Simulation summary

| Compound | Symmetry | System | Functional | Remark | Result | experiment |
|---|---|---|---|---|---|---|
| Ba3Al2SiO8 | P3m1 | - | r2SCAN | - | magnetic moment 0.00 Bohr magnetons per atom | - |
| F–Si(O)(O)–O–Si–CH3 dimer under −2% strain | - | - | VASP (PBE, half hole) | - | O 1s core-level shift -0.22 eV; Si 2p core-level shift of the right atom 1.31 eV | - |
| TiRe4OsN2 | P-3m1 | compare: mixture | RPBE | - | GGA-RPBE energy gap 0.00 eV | - |
| CaCu5-type EuCu5 | - | - | r2SCAN | - | E_f -0.11 eV/atom | - |
| Y3InO6 | R3 | no spin | r2SCAN | - | volume per atom 14.5 Å^3/atom | - |
| barium iridium phosphide (BaIr2P2) | No. 139 | - | r2SCAN | - | density ρ 9.70 g/cc; cohesive energy per atom 5.59 eV/atom; total DOS at the Fermi energy 0.49 per eV per atom | - |
| rubidium lutetium tin oxide (RbLuSnO4) | No. 62 | - | r2SCAN | - | volume per atom 14.3 Å^3/atom | - |
| sodium technetium rhodium phosphide (NaTc3Rh3P4) | No. 187 | (10-11) surface | PET-MAD (on structures that it relaxed, not DFT) | - | dissociative adsorption barrier of gas-phase N2 (MLIP, on MLIP-relaxed structures) 0.19 eV; energy barrier for N2(ads) dissociation from a machine learning force field (MLFF), with structures optimised by the same model 1.36 eV | - |
| calcium cobalt silicide (CaCoSi) | No. 129 | - | PBE | - | computed bandgap energy 0.00 eV | - |
| Be in Al26Ga10N36 | - | - | HSE06 momentum matrix elements and transition energies | - | rate coefficient for radiative electron capture 0.320 10⁻¹³ cm³/s | - |
| boron-doped 4H-SiC with a doping concentration of 10^19.5 cm⁻³, grown at 2200 °C, an anion share of 1 and a hydrogen pressure of 10^−1 bar | - | - | VASP (PBEsol with hybrid band edges) | hydrogen from H2 or its compound with the anion, whichever gives it the lower chemical potential | log₁₀ of the valence-band hole concentration in cm⁻³ 16.87; log10(compensating charge concentration [cm^-3]) 17.12; supersaturation of the dopant -0.141 eV | - |
| titanium oxide (TiO2) | No. 59 | - | rev-vdW-DF2 | - | density ρ 3.89 g/cc; energy relative to the most stable decomposition products 55 meV atom⁻¹ | TiO2 (phase not stated): density = 4.24 g/cm³ (ceramic, true density) |